Simulation summary

* hydroxylated α-Al2O3(0001), with 15.3 bridging OH per nm², W atom (in C10H24N3W; bonded to 3 N, and to 3 O of the surface) of the adsorbed product of the step O-H* + W(NtBu)2(NMe2)2 → O-W(NtBu)2(NMe2)* + HNMe2, coverage 0.73 per nm²: HSE06 ΔSCF on r2SCAN+rVV10 geometries (remark: not checked against measurements; the product may have lower forms; less sure for a transition metal in a compound) core-level W 4f7/2 binding-energy shift (relative to W bonded to 4 N in gaseous W(NtBu)2(NMe2)2) -0.98 eV
* bare Cu(111), W atom (in Cl3W; bonded to 3 Cl, and to 4 Cu of the surface) of the adsorbed product of the step WCl4* → WCl3* + Cl* (earlier: WCl5 dissociates at its bond to Cl), coverage 1.14 per nm²: r2SCAN ΔSCF on r2SCAN+rVV10 geometries (remark: not checked against measurements; the product may have lower forms; about the mean of a spin-split line; less sure for a transition metal in a compound) E_B(W 4f7/2) + Φ(adsorbate-free surface) − E_B(W 4f7/2 of W bonded to 6 F in gas-phase WF6) -8.93 eV, initial-state W 4f7/2 binding energy shift (vs. W bound to 6 F in gaseous WF6, work function of the adsorbate-free surface added) -4.43 eV, final-state (FS) term of the W 4f7/2 CLS (ref. W bound to 6 F in WF6 gas, adsorbate-free surface WF added) -4.50 eV